1. amorphous ternary oxide containing indium and gallium in a mole ratio of 3 to 1, O atom (bonded to 3 In and 1 Ga at 2.06 to 2.22 Å), defect-free quenched configuration #6: r2SCAN with semicore states (remark: such values missed their lab check; a learned potential made the glass) ¹⁷O QCC (C_Q) 1.80 MHz
2. O interstitial near the amorphous HfO$_{2}$/amorphous InGa$_{3}$Zn$_{2}$O$_{8}$ interface, amorphous HfO$_{2}$ layer, 0.7 Å away from interface 1, bonded to 2 oxygen when the charge is +2, and to 2 hafnium and 2 zinc when it is -2: HSE06 hybrid DFT (remark: one site in one model; includes a wider rearrangement of the stack; not converged with the cell's size; this method missed its lab check; includes rebonding) ΔQ (0/-2) 16.3 amu^½ Å